Simulation summary

Q: What does hybrid DFT (HSE06) give for Cu2InGaSe3S (Cm)?
A: The ΔHf is -0.63 eV/atom.

Q: What does DFT (PBEsol) give for NaIn₂I₂Cl (C2/c, no. 15)?
A: The average high-frequency dielectric constant is 7.056 and the zero-frequency electronic refractive index (directional average) is 2.656.

Q: What does PET-OMat-S (machine-learned potential) give for CdPt₅Sb (P4/mmm, no. 123)?
A: The frequency of the lowest Γ-point optical mode (negative values denote imaginary frequencies) is 62.32 cm-1.

Task: estimate the DFT (r2SCAN) result for Cs2PoI6 (I4/m) (remark: without LO-TO splitting).
Answer: highest Γ-point phonon frequency 137 cm-1